Simulation summary

We ran MACE-MPA-0 (machine-learned potential) on InAl₅As₃P₃ in P3m1 (remark: without LO-TO splitting) and found that its top zone-centre optical mode is 423 cm^-1.

We ran MACE-MPA-0 (machine-learned potential) on AgCu₆ in R3̄m (remark: without LO-TO splitting) and found that its top zone-centre optical mode is 211 cm^-1.

When HfMo2TiO8 in P2/m is calculated with MACE-MPA-0 (machine-learned potential) (remark: without LO-TO splitting), the top zone-centre optical mode is 698 cm^-1.

We ran DFT-PBEsol on VNi₂ in I4/mmm (remark: without LO-TO splitting) and found that its top zone-centre optical mode is 279 cm^-1.

When V₆NO in R3̄ is calculated with DFT-PBEsol (remark: without LO-TO splitting), the top zone-centre optical mode is 694 cm^-1.

When BeTl₂SnTe₄ in Fmm2 is calculated with PET-OMat-S (machine-learned potential) (remark: without LO-TO splitting), the top zone-centre optical mode is 389 cm^-1.

When LaCu₆As₂ in P4/mmm is calculated with PET-OMAD-S (machine-learned potential) (remark: without LO-TO splitting), the top zone-centre optical mode is 238 cm^-1.

When Sr2SiO4 in I4/mmm is calculated with DFT (LDA) (remark: without LO-TO splitting), the top zone-centre optical mode is 644 cm^-1.

We ran DFT-PBEsol on ThS₂ in P4/nmm (remark: without LO-TO splitting) and found that its top zone-centre optical mode is 339 cm^-1.

We ran DFT (LDA) on Ca2Ge4Se3S3 in P2/m (remark: without LO-TO splitting) and found that its top zone-centre optical mode is 267 cm^-1.

We ran PET-OMat-S (machine-learned potential) on LaPd₄Ga in Cmmm (remark: without LO-TO splitting) and found that its top zone-centre optical mode is 233 cm^-1.

We ran MACE-MPA-0 (machine-learned potential) on In₃Y₃RhCuZn in P6̄2c (remark: without LO-TO splitting) and found that its top zone-centre optical mode is 186 cm^-1.

When MgAgP in P4/nmm is calculated with DFT-PBEsol (remark: without LO-TO splitting), the top zone-centre optical mode is 330 cm^-1.

When AuZn₂Ge in P4/mmm is calculated with DFT-PBEsol (remark: without LO-TO splitting), the top zone-centre optical mode is 187 cm^-1.

We ran EAM (force field) on ZrCo5 in P6/mmm (remark: without LO-TO splitting) and found that its top zone-centre optical mode is 415 cm^-1.

We ran EAM (force field) on Pd₃CoPtNi₅ in Pm (remark: without LO-TO splitting) and found that its top zone-centre optical mode is 271 cm^-1.